DFT-r2SCAN gives orthorhombic ordered Ta₀.₅Nb₀.₅Ni₃ (space group Pmm2) an E_form of -0.31 eV atom⁻¹.
DFT-r2SCAN gives orthorhombic Sc-Mg-Tl compound Sc₆Mg₅Tl (space group Cmmm) an E_form of -0.12 eV atom⁻¹.
DFT-r2SCAN gives Sc2Co5Zn5 (space group Pmmm) an E_form of -0.13 eV atom⁻¹.
r2SCAN+rVV10 gives Rb2AgInCl6 double perovskite (space group Fm-3m) an E_form of -1.69 eV atom⁻¹.
r2SCAN+U gives Cu2Ru3O8 (space group C2/m) an E_form of -1.03 eV atom⁻¹.
r2SCAN+rVV10 gives rhombohedral GeSeY₂ (space group R3̄m) an E_form of -1.64 eV atom⁻¹.
DFT-r2SCAN predicts that NiCu14Au (space group Amm2) has an E_form of 0.02 eV atom⁻¹.
DFT-r2SCAN predicts that PbBiO2I (space group I4mm) has an E_form of -1.21 eV atom⁻¹.
DFT-r2SCAN predicts that orthorhombic Y-Mg-Fe compound Y₅Mg₂Fe₂ (space group Cmce) has an E_form of 0.07 eV atom⁻¹.
DFT-r2SCAN gives B2 CuGd an E_form of -0.17 eV atom⁻¹.
r2SCAN+rVV10 predicts that KNa4SnSb3 (space group P21/c) has an E_form of -0.51 eV atom⁻¹.
r2SCAN+rVV10 predicts that cubic Ca₆NSSn₂ (space group Fm3̄m) has an E_form of -1.22 eV atom⁻¹.
DFT-r2SCAN gives orthorhombic Y-Rh-Ga compound Y₂Rh₅Ga₄ (space group Fmmm) an E_form of -0.80 eV atom⁻¹.
DFT-r2SCAN predicts that Rh5IrZn4 (space group P4/mmm) has an E_form of -0.30 eV atom⁻¹.
r2SCAN+rVV10 gives triclinic C₁₀H₆N₆O₃ (space group P1̄) an E_form of 0.06 eV atom⁻¹.
DFT-r2SCAN predicts that tetragonal La-Pd-Cu-Zn compound La₂PdCu₃Zn₄ (space group P4̄m2) has an E_form of -0.34 eV atom⁻¹.